OFR2 predicts that ZrSc₃O (Pm3̄m) has a formation energy of -1.14 eV atom⁻¹.
evGW0@r2SCAN gives Sn₃SeS₅ (R3) a computed minimum direct band gap of 2.550 eV.
PET-OMat-S (machine-learned potential) gives Sn₂Pb₃CdTe₆ (Pm) (at 3 GPa) a lowest optical-branch frequency at the BZ center (negative for an imaginary mode) of 19.46 cm^-1.
MS2 gives Ni6InSb (P-6m2) (remark: doubtful: it includes the strain energy of another functional's geometry) a formation energy of -0.10 eV atom⁻¹.
optPBE-vdW gives B19 RhMo a DOS within ~0.2 eV of EF of 0.826 states/eV per atom and a Fermi-surface average of vF of 4.853 10⁵ m/s.
HSE06 gives Pb₆PtPdSr₂ (Amm2) a formation energy of -0.47 eV atom⁻¹.
mTASK gives dolomite-type BaB₂SnO₆ (-1.5% biaxial strain in the (0001) plane, other dimensions held) a computed minimum direct band gap of 6.498 eV.
mTASK gives Mg₂CdRbCsO₄ (Cm) an effective mass of electrons of 0.48 m_e.
AM05 predicts that SrSc2O4 (P21/m) has a formation energy of -3.53 eV atom⁻¹.
DD-RSH-CAM gives zinc-blende MgSe (F-43m) (+2.4% biaxial strain in the (111) plane) a computed band-gap energy of 3.96 eV. Experimentally, unstrained MgSe (zinc blende, F-43m) has a band gap of 4.05 eV (300 K).
r2SCAN gives NaLiHfF6 (P312) a static k value of 7.8.
MACE-MPA-0 (machine-learned potential) gives MnAl (manganese aluminum) (Pm3̄m) (-1.6% biaxial strain in the (110) plane) a total energy per atom referenced to zero strain of 5.347 meV atom⁻¹ and an average in-plane stress (σxx + σyy)/2 (tensile > 0) of -4.270 GPa.